Task: estimate the result of a mean-field microkinetic model on r²SCAN+rVV10//rev-vdW-DF2 (worse than guessing on published processes) for thermal ALD of Rh on Rh(211) from Rh(hfac)(CO)2, then N2H4 (doses: 10 Pa for 2 s then 100 Pa for 10 s, with 5 s purges, hfac: hexafluoroacetylacetonate) (remark: this model missed its lab check; every site acts as a step edge in the model; the precursor already loosens a ligand as it lands; the model has no sink for the precursor's carbon, so any that stays limits growth; the slab's lower magnetic state isn't used).
Answer: lowest deposition temperature within the ALD window, scanned from 50 to 400 °C 275 °C